When LiCoVO4 (spinel, Fd-3m) is measured, the density is 4.238 g/cm³ (X-ray density). At the r²SCAN+U level, lithium cobalt vanadium oxide (LiCoVO4) [C2/c, no. 15] shows a density ρ of 4.27 g/cm³. According to r²SCAN+rVV10, MoVS4F [R3m, no. 160] has a density ρ of 4.00 g/cm³, an energy relative to competing phases of 283 meV atom⁻¹ and an atomization energy per atom of 4.53 eV/atom. According to r2SCAN meta-GGA, Hf2AlO3 [P-1, no. 2] has a density ρ of 9.12 g/cm³, an energy relative to competing phases of 75 meV atom⁻¹, an atomization energy per atom of 7.04 eV/atom and a DOS at the Fermi level of 0.10 per eV per atom. At the r2SCAN meta-GGA level, Zr3Hf4N [Pm, no. 6] shows a density ρ of 10.33 g/cm³, an energy relative to competing phases of 33 meV atom⁻¹, an atomization energy per atom of 6.42 eV/atom and a DOS at the Fermi level of 0.59 per eV per atom. At the r2SCAN meta-GGA level, InGeRuO6 [P312] shows a density ρ of 6.42 g/cm³, an energy relative to competing phases of -10 meV atom⁻¹ and an atomization energy per atom of 4.83 eV/atom. According to r²SCAN+rVV10, AgLaSb2O5 [P21/c, no. 14] has a density ρ of 6.82 g/cm³, an energy relative to competing phases of 91 meV atom⁻¹, an atomization energy per atom of 4.98 eV/atom and a DOS at the Fermi level of 0.17 per eV per atom. Measurements on MnTa2O6 (manganotantalite, Pbcn) find a density of 8.003 g/cm³ (given as specific gravity). At the r²SCAN+U level, manganese(II) tantalate (MnTa2O6) [P42/mnm, no. 136] shows a density ρ of 8.00 g/cm³ and an energy relative to competing phases of 10 meV atom⁻¹. According to r2SCAN meta-GGA, Cs2TlNiBr3Cl3 [I4/mmm] has a density ρ of 4.61 g/cm³, an energy relative to competing phases of 68 meV atom⁻¹ and an atomization energy per atom of 2.99 eV/atom. At the r2SCAN meta-GGA level, Al3O4 [P63/mmc, no. 194] shows a density ρ of 3.27 g/cm³, an energy relative to competing phases of 144 meV atom⁻¹ and an atomization energy per atom of 6.17 eV/atom. At the r2SCAN meta-GGA level, CaVO3F [C2/m] shows a density ρ of 3.10 g/cm³, an energy relative to competing phases of 55 meV atom⁻¹ and an atomization energy per atom of 5.81 eV/atom. According to r2SCAN meta-GGA, Ti2ZnBaN4 [Pc, no. 7] has a density ρ of 5.34 g/cm³, an energy relative to competing phases of 4 meV atom⁻¹ and an atomization energy per atom of 5.29 eV/atom. At the r2SCAN meta-GGA level, AlFe2Si [P21, no. 4] shows a density ρ of 5.84 g/cm³, an energy relative to competing phases of 43 meV atom⁻¹, an atomization energy per atom of 4.63 eV/atom and a DOS at the Fermi level of 0.35 per eV per atom. In the lab, NbGe2 (CrSi2 type, P6222) shows a density of 8.2 g/cm³ (x-ray density). According to r2SCAN meta-GGA, niobium digermanide (NbGe2) [Fddd, no. 70] has a density ρ of 8.08 g/cm³, an atomization energy per atom of 5.02 eV/atom and a DOS at the Fermi level of 0.337 per eV per atom. At the r2SCAN meta-GGA level, Be6P3N [P1, no. 1] shows a density ρ of 2.10 g/cm³, an energy relative to competing phases of 94 meV atom⁻¹ and an atomization energy per atom of 4.23 eV/atom. According to r2SCAN meta-GGA, Ru10Ti3B6 [P3m1, no. 156] (spin-unpolarized) has a density ρ of 9.30 g/cm³, an atomization energy per atom of 6.36 eV/atom and a DOS at the Fermi level of 0.555 per eV per atom. According to r2SCAN meta-GGA, InNiGe [Pnma, no. 62] has a density ρ of 8.10 g/cm³, an atomization energy per atom of 3.77 eV/atom and a DOS at the Fermi level of 0.296 per eV per atom. According to r2SCAN meta-GGA, Sc3O4 [P-3m1] has a density ρ of 3.71 g/cm³, an energy relative to competing phases of 135 meV atom⁻¹, an atomization energy per atom of 6.89 eV/atom and a DOS at the Fermi level of 0.30 per eV per atom. According to r²SCAN+U, Fe7SiO12 [Fdd2, no. 43] has a density ρ of 4.82 g/cm³ and an energy relative to competing phases of 72 meV atom⁻¹. According to r2SCAN meta-GGA, Ga2InLaO6 [Pbca, no. 61] has a density ρ of 6.12 g/cm³, an energy relative to competing phases of 16 meV atom⁻¹ and an atomization energy per atom of 5.37 eV/atom. According to r2SCAN meta-GGA, Sn6ZnTi [Fm-3m, no. 225] has a density ρ of 7.20 g/cm³, an energy relative to competing phases of 313 meV atom⁻¹, an atomization energy per atom of 3.01 eV/atom and a DOS at the Fermi level of 0.48 per eV per atom. As measured, CaCl2 (Pnnm) has a density of 2.15 g/cm³ (given as specific gravity) and a cohesive energy of 296 kcal/mol. According to r2SCAN meta-GGA, SrI2-type calcium dichloride has a density ρ of 2.45 g/cm³, an energy relative to competing phases of 6 meV atom⁻¹ and an atomization energy per atom of 4.29 eV/atom. At the r2SCAN meta-GGA level, MnRu2Ga2Ge [P4mm] shows a density ρ of 9.34 g/cm³, an energy relative to competing phases of 113 meV atom⁻¹, an atomization energy per atom of 4.49 eV/atom and a DOS at the Fermi level of 0.37 per eV per atom. At the r2SCAN meta-GGA level, FeSrO2 [Cmcm, no. 63] shows a density ρ of 4.89 g/cm³, an energy relative to competing phases of 126 meV atom⁻¹ and an atomization energy per atom of 5.22 eV/atom. At the r2SCAN meta-GGA level, Zn2Mg2SiN4 [Cmc21, no. 36] shows a density ρ of 4.27 g/cm³, an energy relative to competing phases of 52 meV atom⁻¹ and an atomization energy per atom of 4.11 eV/atom. According to r²SCAN+rVV10, VMn2S3 [Pmmn, no. 59] has a density ρ of 4.35 g/cm³, an energy relative to competing phases of 4 meV atom⁻¹ and an atomization energy per atom of 4.69 eV/atom. According to r²SCAN+U, Tm2CeO4 [R-3m, no. 166] has a density ρ of 9.37 g/cm³, an energy relative to competing phases of 59 meV atom⁻¹ and a DOS at the Fermi level of 0.15 per eV per atom. At the r²SCAN+rVV10 level, SrPb2SnTeSe2S [Pmmm] shows a density ρ of 6.55 g/cm³, an atomization energy per atom of 3.75 eV/atom and a DOS at the Fermi level of 0.006 per eV per atom. At the r²SCAN+rVV10 level, VMg2Se4F [P63/mmc, no. 194] shows a density ρ of 4.07 g/cm³, an energy relative to competing phases of 282 meV atom⁻¹, an atomization energy per atom of 3.86 eV/atom and a DOS at the Fermi level of 0.13 per eV per atom. According to r²SCAN+rVV10, Bi2Sn3 [I4/mmm, no. 139] has a density ρ of 9.02 g/cm³, an energy relative to competing phases of 179 meV atom⁻¹, an atomization energy per atom of 2.92 eV/atom and a DOS at the Fermi level of 0.52 per eV per atom. At the r²SCAN+rVV10 level, In2Ge2Te5 [P21/m, no. 11] shows a density ρ of 5.94 g/cm³, an energy relative to competing phases of 40 meV atom⁻¹ and an atomization energy per atom of 3.12 eV/atom. According to r2SCAN meta-GGA, LiB5O2N4 [P-4m2, no. 115] has a density ρ of 3.29 g/cm³, an energy relative to competing phases of 98 meV atom⁻¹ and an atomization energy per atom of 6.46 eV/atom. According to r²SCAN+rVV10, Ca2Bi2(PO4)3Cl [P1] has a density ρ of 4.45 g/cm³, an energy relative to competing phases of 68 meV atom⁻¹ and an atomization energy per atom of 5.27 eV/atom.